Q: What does PET-OMAD-S (machine-learned potential) give for Ag2 Au1 In1 (space group #156)?
A: The Hill-averaged shear modulus GH is 25.05 GPa, the VRH Young's modulus is 69.37 GPa, the elastic stiffness constant C11 is 120.2 GPa, the elastic stiffness constant C12 is 86.02 GPa, the elastic stiffness constant C13 is 85.67 GPa and the elastic stiffness constant C33 is 152.1 GPa.

Q: What does MACE-MPA-0 (machine-learned potential) give for Al2 Ta3 Zr3 (space group #155)?
A: The Hill-averaged shear modulus GH is 50.88 GPa, the VRH Young's modulus is 134.6 GPa, the elastic stiffness constant C11 is 195.3 GPa, the elastic stiffness constant C12 is 92.52 GPa, the elastic stiffness constant C13 is 94.47 GPa and the elastic stiffness constant C33 is 182.3 GPa.

Task: estimate the hybrid DFT (HSE06) result for Ba2SrMgS4 (space group P2/m).
Answer: mean bond length at the S site for 6-fold coordination 3.022 Å

Task: estimate the DFT (PBEsol) result for La1 N1 O1 Sr1 (space group #160).
Answer: volume 17.7 Å3/atom

Q: What does hybrid DFT (HSE06) give for TaMoV2C2 (space group Pm)?
A: The heat of formation is -0.54 eV per atom.

Q: What does AM05 give for Mo1 Ni3 Pd4 (space group #115)?
A: The electronic DOS in a window of about ±0.4 eV centered on the Fermi energy is 1.326 states/eV per atom.

Task: estimate the DFT (LDA) result for Al1 O4 V1 (space group #227).
Answer: harmonic average of the effective mass of holes over crystal directions 1.386 mₑ

Q: What does DFT (r2SCAN) give for Al2 Co1 Fe1 Ir2 Mn2 (space group #115)?
A: The net spin moment is 1.39 Bohr magnetons per atom.

Task: estimate the SCAN result for Br1 Cl1 H2 O2 Pb1 Sr1 (space group #156) (periodic 1/1 multilayer).
Answer: volume 19.1 Å3/atom

Q: What does PET-OMat-S (machine-learned potential) give for AgCu (space group R-3m)?
A: The volume is 15.0 Å3/atom.

Task: estimate the OFR2 result for Pt1 Si2 Y1 (space group #63) (remark: doubtful: it includes the strain energy of another functional's geometry).
Answer: heat of formation -1.00 eV per atom

Q: What does DFT (r2SCAN) give for Ca1 Mg1 N3 P1 (space group #8) (periodic 2/2 multilayer)?
A: The mean bond length at the Mg site for 4-fold coordination is 2.231 Å and the mean bond length at the Ca site for 4-fold coordination is 2.328 Å.

Q: What does mBEEF give for Cd1 O1 (space group #225)?
A: The median photon energy of the optical transitions is 5.941 eV.

Q: What does hybrid DFT (HSE06) give for B2 C1 La2 N1 Rh2 (space group #99) (periodic 1/1 multilayer)?
A: The electronic DOS in a window of about ±0.4 eV centered on the Fermi energy is 0.172 states/eV per atom.

Task: estimate the DFT (PBEsol) result for C2 Cd1 N4 Zn1 (space group #166) (periodic 1/1 multilayer).
Answer: static dielectric constant κ 15.8

Task: estimate the SCAN result for Nb5 Pd1 (space group #123) (remark: doubtful: it includes the strain energy of another functional's geometry).
Answer: heat of formation -0.09 eV per atom

Task: estimate the BLYP result for B1 W2 (space group #140) (remark: doubtful: it includes the strain energy of another functional's geometry).
Answer: heat of formation -0.15 eV per atom
As measured, it has a formation enthalpy of -87 kJ/mol (single crystal).

Q: What does PET-OMat-S (machine-learned potential) give for Ba3 Ca4 Sn4 Sr1 (space group #6)?
A: The volume is 37.7 Å3/atom.

Q: What does r²SCAN+rVV10 give for PdPtAuZn (space group P4/mmm) (2 + 2 superlattice) (remark: doubtful: it includes the strain energy of another functional's geometry)?
A: The heat of formation is -0.31 eV per atom.

Q: What does hybrid DFT (HSE06) give for Ca1 Cu1 Sc1 Se3 (space group #11)?
A: The lattice constant a is 7.976 Å, the unit-cell parameter b is 3.902 Å, the c lattice constant is 8.815 Å, the mass density is 4.811 g/cm3, the mean nearest-neighbor separation is 2.628 Å and the interaxial angle β in the conventional cell is 104.1 degrees.

Task: estimate the MACE-MPA-0 (machine-learned potential) result for Au1 Mg1 Pt1 Ta1 (space group #123) (periodic 2/2 multilayer).
Answer: Hill-averaged shear modulus GH 56.35 GPa, VRH Young's modulus 148.7 GPa, elastic stiffness constant C11 207.7 GPa, elastic stiffness constant C12 99.10 GPa, elastic stiffness constant C13 116.3 GPa and elastic stiffness constant C33 163.5 GPa

Task: estimate the DFT (r2SCAN) result for Cu1 Ni1 Pd1 Ta1 (space group #25) (periodic 2/2 multilayer).
Answer: volume 13.5 Å3/atom

Task: estimate the hybrid DFT (HSE06) result for Ru3 Ta2 Ti2 W1 (space group #123) (periodic 4/4 multilayer).
Answer: volume 15.3 Å3/atom

Q: What does r²SCAN+rVV10 give for Ga2 Nb2 Ta1 W1 (space group #99) (periodic 1/1 multilayer)?
A: The calculated bandgap energy is 0.00 eV.

Task: estimate the PET-OMAD-S (machine-learned potential) result for Al3 Cu2 Sc1 (space group #191).
Answer: Hill-averaged shear modulus GH 69.81 GPa, VRH Young's modulus 170.7 GPa, elastic stiffness constant C11 183.3 GPa, elastic stiffness constant C12 59.87 GPa, elastic stiffness constant C13 49.81 GPa and elastic stiffness constant C33 243.3 GPa

Task: estimate the DFT (PBEsol) result for Ag1 Au1 Ba1 Cu1 Pt2 (space group #66) (periodic 1/1 multilayer).
Answer: polycrystalline transverse sound velocity 1.860 km s⁻¹ and θD^el 230.9 K

Task: estimate the WC result for F6 Fe1 Na2 Zn1 (space group #12) (periodic 1/1 multilayer).
Answer: net spin moment 0.40 Bohr magnetons per atom

Q: What does hybrid DFT (HSE06) give for NaSrSb (space group F-43m)?
A: The effective mass of electrons is 0.19 mₑ.

Q: What does hybrid DFT (HSE06) give for a two-dimensional crystal of Mn2 S1 Se2 (remark: doubtful: it includes the strain energy of another functional's geometry)?
A: The heat of formation is -0.71 eV per atom.

Task: estimate the MACE-MPA-0 (machine-learned potential) result for Cu1 Hf2 Pd1 Ti2 (space group #65) (periodic 1/1 multilayer).
Answer: θD^el 269.7 K

Q: What does DFT (LDA) give for Rh1 Y1 (space group #194)?
A: The electronic DOS in a window of about ±0.4 eV centered on the Fermi energy is 0.423 states/eV per atom.

Task: estimate the DFT (r2SCAN) result for SrNi2Ge (space group R-3m).
Answer: lattice constant a 4.096 Å, c lattice constant 15.73 Å, mass density 6.051 g/cm3, mean nearest-neighbor separation 2.531 Å and mean bond length at the Ni site for 6-fold coordination 2.424 Å